r2SCAN+rVV10 gives a free-standing Hf$_{0.5}$Zr$_{0.5}$O$_{2}$ slab (parent phase: polar orthorhombic Pca21, orientation: (111), cation layers: 5) (polar axis along c, alternating Hf and Zr planes, 3 H$_{2}$O adsorbed on each surface and 1 H⁺ transferred from the positive to the negative surface per 45 Å² cell) (remark: not checked against measurements; sensitive to the arrangement of H; the k-mesh can miss a band edge) an ionization potential E$_{vac}$ − E$_{VBM}$ at the positively polarized surface of 6.95 eV, an IP on the negative side of the polarization of 5.96 eV, a depth of the conduction band minimum below the vacuum level of the positive polar face of 2.53 eV, an EA of the negatively polarized surface of 1.53 eV and a calculated VBM–CBM gap (counting any surface states) of 4.4 eV. r2SCAN+rVV10 gives a free-standing (-101) film of 8 cation layers cut from monoclinic (P21/c) HfO2 (with 1 × (O replaced by 2 Cl) on each face per 35 Å² cell) (remark: the same calculation in HSE06 missed its lab check; the k-mesh can miss a band edge) a bulk-referenced ionization potential (average of the two surfaces) of 8.98 eV.